First-principles data

(100) orthorhombic ordered In0.5Ga0.5S surface in Pmn21, 7.5 Å film by HSE06@PBE => ionisation energy 6.41 eV
TiRuSi, (001) thin film, about 7 Å thick (on the ordered crystal's own axes) by DFT-PBE => density of states N(E) averaged over approximately EF ± 0.2 eV 1.064 states/eV per atom
(11-20) rhombohedral TlInP2 surface in R3m, 8.5 Å film by DFT-PBE => calculated min. direct gap 0.780 eV
cubic CoIr3 in Pm-3m by DFT-PBEsol => density of states N(E) averaged over approximately EF ± 0.4 eV 1.373 states/eV per atom, Hill shear modulus 212.7 GPa, Young's modulus E in the Hill approximation 533.6 GPa, mixing enthalpy (reference states: Ir and Co, both in space group Fm-3m) 36.68 meV/atom, polycrystalline Poisson's ratio ν (Hill average) 0.254, isotropic aggregate VP 5.675 km s⁻¹
(111) cubic nickel disilicide surface in Fm-3m, 15.6 Å film by DFT (LDA) => density of states N(E) averaged over approximately EF ± 0.2 eV 0.315 states/eV per atom
sinoite (disilicon dinitride oxide), neutral native O interstitial (O_i), 30-atom cell, from the pure elements by PBE+D4 (remark: doubtful: it includes the strain energy of another functional's geometry) => ΔEf 1.38 eV
monoclinic CoNiCu2 in Cm, Pt atom occupying a Ni lattice site (Pt_Ni) (next to 4 Co, 6 Cu and 2 Ni), 16.7% Pt by DFT-PBE => density of states N(E) averaged over approximately EF ± 0.4 eV 0.996 states/eV per atom, spin polarisation near the Fermi level -61.40 %, total spin moment ms of the cell 12.37 μ_B, largest local spin magnetic moment μ_spin 1.746 μ_B
Al5In3P6As2 in C2 by PBE+rVV10L => calculated band gap 1.53 eV